PBE predicts that Tl₂AgI₃ (space group R-3) has an E_f of -0.52 eV atom⁻¹.